compound & case & functional & remark & O K-edge XANES peak height (absolute cross section, peak 1 of 2) [Mb] & absolute height of the 2nd of 2 peaks in the oxygen K-edge absorption spectrum [Mb] \\
\hline
amorphous InGaZnO4 (cooled at 270 K/ps) & O atom (neighbours Ga at 1.86 Å (which has 4 O), Zn at 2.05 Å (5 O), Ga at 2.06 Å (3 O), In at 2.36 Å (5 O); 2.63 Å from the defect) at an O vacancy (charge 0; the missing O was bonded to 2 In, 1 Ga and 1 Zn; nearest metals Ga at 1.5 Å, Zn at 2.2 Å, In at 2.3 Å, In at 2.8 Å and Ga at 3.3 Å), 1 eV broadening, energy scale calibrated to ZnO's measured peak & r2SCAN with half a core hole & not checked against measurements; a learned potential made the glass & 1.09 & 0.85 \\